Calculated properties

Crystal & Method & Activation entropy at 298 K and 1 bar (from separated reactants, singlet path) [J/(mol K)] & Zero-point contribution to the activation enthalpy (from separated reactants, singlet path) [kJ/mol] \\
\hline
reaction of SiH₂I₂ with Si₂Cl₆ to form SiHI₂SiCl₃ and SiHCl₃ in the gas phase & ωB97X-D3(BJ) & -191.0 & 3.0 \\
bimolecular oxidative-addition reaction between RhCl(CO)(g) and PH₃(g) producing RhH(PH₂)Cl(CO)(g) & ωB97X-D3(BJ) & -147.9 & 6.3 \\